monoclinic HfO2 (P21/c), Ba on Hf's site next to S on O's site, charge -1, spin 1/2, on the O site with 3 Hf at a mean 2.08 Å, about C1 symmetry, nucleus: Hf with 7 O at 2.05 to 2.24 Å and 1 S at 2.71 Å, 2.71 Å from the atom with the most spin / HSE06 (remark: this charge is never the stable one; the isotropic part lacks core polarization) / ¹⁷⁷Hf isotropic hyperfine parameter a_iso -11.4 MHz / ¹⁷⁷Hf dipolar HFC A_dip (A∥ = A_iso + 2A_dip) 0.32 MHz
zircon-type hafnium silicate, Al–Si complex (Al_Si–Si_Hf), charge -2, spin 1/2, about C1 symmetry, nucleus: Hf with 8 O at 2.07 to 2.25 Å, 3.15 Å from the atom with the most spin / r²SCAN on HSE06 geometries (remark: the isotropic part lacks core polarization) / ¹⁷⁷Hf isotropic hyperfine parameter a_iso 4.79 MHz / ¹⁷⁷Hf dipolar HFC A_dip (A∥ = A_iso + 2A_dip) 0.28 MHz
HfZrO4 (Pc), Au on Hf's site, polar orthorhombic phase, Hf and Zr in alternate (001) planes, charge -2, spin 1/2, about C1 symmetry, nucleus: Hf with 7 O at 2.05 to 2.26 Å, 3.68 Å from the atom with the most spin / PBEsol on HSE06 geometries (remark: hardly checked against measurements for such a metal; the isotropic part lacks core polarization) / ¹⁷⁷Hf isotropic hyperfine parameter a_iso 2.64 MHz / ¹⁷⁷Hf dipolar HFC A_dip (A∥ = A_iso + 2A_dip) 0.64 MHz